First-principles data

Within HSE06, NaSnN [P63mc] is found to have a theoretical electronic band gap of 1.81 eV. Within HSE06, K3NaSn4O6 [R3] is found to have a theoretical electronic band gap of 1.61 eV. NaBiNiWO6 [Pc] was studied in r2SCANh, where its theoretical electronic band gap equals 3.56 eV. Within r2SCAN, ScIn3O6 [R3] is found to have a theoretical electronic band gap of 2.78 eV.